First-principles data

Formula & Space group & System & Method & Result \\
\hline
Ni$_{3}$Au$_{4}$ & I4/mmm, No. 139 & [100] axis strained by +2.4%, remaining dimensions unchanged & r²SCAN & net magnetic moment μ 0.2 μ_B/atom \\
ordered AlAs$_{0.25}$Sb$_{0.75}$ & Pmm2, No. 25 & - & r²SCAN & energy difference ΔE with respect to the I$\bar{4}$2m ordered configuration 4.076 meV atom⁻¹ \\